{"compound": "CoPdAg₂In", "space_group": "P3m1", "system": "(0001) in-plane biaxial strain of +2.4%", "method": "DFT-LDA", "density of states within about 0.2 eV of the Fermi level [states/eV per atom]": 1.386, "spin polarisation near the Fermi level [%]": -73.61, "largest spin moment on one atom [μB]": 1.743}
{"compound": "Pb₃MgSnS₅", "space_group": "R3m", "method": "DFT (PBEsol)", "volume [Å³/atom]": 23.7}